Simulation summary

crystal  symmetry  case  theory  result
germanium monosulfide (GeS)  -  2D sheet  PBE0@PBE  calculated energy gap 3.10 eV
InSc2  P6_3/mmc  -  PET-MAD-S 1.6 (machine-learned potential)  ΔHf -0.47 eV per atom
SnGe2SiO8  Pmmm  -  mBJ  electron effective mass m* 0.30 mₑ
PtAl2  Fm-3m  on the lattice of PtIn2  DFT (PBE)  incompressibility 29 GPa
MoVSe4  -  2D sheet, at the lattice parameters of WMoSe4  DFT (PBE)  mean nearest-neighbour distance 2.511 angstrom; thickness between the outermost atoms 3.302 angstrom; mean V-site bond distance (CN = 6) 2.505 angstrom
Bi2Mo3Zr3  R32  -1% (0001) biaxial strain  DFT (PBE)  strain energy per atom 2.268 meV per atom; average in-plane stress (σxx + σyy)/2 (tensile > 0) -1.859 GPa
ZrNbO4  P-4m2  -  DFT (PBEsol)  electronic density of states near the Fermi level (within about 0.2 eV) 0.641 states/eV per atom
Mg2Na2CS  P4mm  -  PW91  electron effective mass m* 0.18 mₑ